First-principles data

Crystal  Space group  System  Theory  Remark  Result
Cu2S4V  -  two-dimensional structure  DFT (r2SCAN)  -  workfunction 6.04 eV
Cr2O4Ti  C2/c  niobium atom occupying a titanium lattice site, substituted fraction x = 1/4  DFT (r2SCAN)  -  cell parameter a 8.137 angstrom; b lattice parameter 8.009 angstrom; lattice constant c 6.854 angstrom; ⟨dNN⟩ (dopant site, 4-fold coordination) 1.916 angstrom; change in average atomic volume 2.407 %
Ti6MoCo5  Immm  -  DFT (PBEsol)  -  DOS near EF (about ±0.4 eV) 0.900 states/eV per atom; spin polarisation near the Fermi level 12.21 %; Voigt–Reuss–Hill shear modulus 70.25 GPa; Young's modulus (Voigt–Reuss–Hill average) 187.2 GPa; largest single-site spin moment (m_max) 0.618 Bohr magnetons; isotropic Poisson ratio (VRH) 0.332
Ir9Nb2Rh  P4/mmm  neutral iridium vacancy defect (site 4 of 4), 48-atom simulation cell, with respect to the elemental phases  optPBE-vdW  doubtful: it includes the strain energy of another functional's geometry  defect formation enthalpy ΔHf 2.01 eV
Cu3KNa2P2  R-3m  silver atom occupying a copper lattice site, substituted fraction x = 1/12  vdW-DF-cx  doubtful: it includes the strain energy of another functional's geometry  substitutional energy 0.12 eV
orthorhombic GeN2Zn  -  (010)-oriented surface, t_film = 12.8 Å  DFT (PBEsol)  -  electron affinity 4.46 eV
KCu2BiCl6  R-3  -  r²SCAN+D4  -  computed largest Eg near the Fermi energy 2.287 eV; computed E_LUMO − E_HOMO 2.287 eV
BaCa4Sr2  P3m1  (11-20)-oriented surface, t_film = 6.0 Å  hybrid DFT (HSE06)  -  workfunction 2.61 eV
Ga6NTa10  P-31m  cadmium atom occupying a gallium lattice site, substituted fraction x = 1/12  TM  doubtful: the average over energy may be far from the value at the Fermi level itself, and can even change the other way  DOS near EF (about ±0.4 eV) 0.436 states/eV per atom
BeHg3Te4  I-42m  (100)-oriented surface, t_film = 6.3 Å  DFT (r2SCAN)  -  IP 5.51 eV
Mn2Co3Ga  P-3m1  neutral Mn-on-Co antisite (next to 3 Ga and 5 Mn), 36-atom cell, from the pure elements  DFT (PBEsol)  doubtful  defect formation enthalpy ΔHf 0.09 eV
alpha-BaHfO8P2  -  germanium atom occupying a phosphorus lattice site, substituted fraction x = 1/6  HISS  -  computed largest Eg near the Fermi energy 4.074 eV; computed E_LUMO − E_HOMO 3.638 eV; net spin magnetic moment per cell 1 Bohr magnetons; largest single-site spin moment (m_max) 0.809 Bohr magnetons